Computed values

1. La2LiO6Ru (P2_1/c), biaxially strained by +1.2% in the (001) plane: r2SCAN meta-GGA largest La–ligand distance in the first coordination shell 2.735 Å, lattice strain perpendicular to the (001) planes -0.893 %